We ran GGA-PBE on a (11-20)-oriented AuCu2 surface (#164) (4.2-Å-thick slab) and found that its surface energy per unit area is 1.14 J/m².
We ran PET-MAD-S 1.6 (machine-learned potential) on the (001) surface of clinopyroxene MgGeO3 (C2/c) (7.7 Å film) and found that its surface energy per unit area is 1.47 J/m².
When a (110)-oriented CoNiCu2 surface (#47) (8.1-Å-thick slab) is calculated with EAM (force field), the surface energy per unit area is 1.66 J/m².
We ran SevenNet-l3i5 (machine-learned potential) on the (110) surface of LiInO2 (I41/amd) (4.6 Å film) and found that its surface energy per unit area is 1.44 J/m².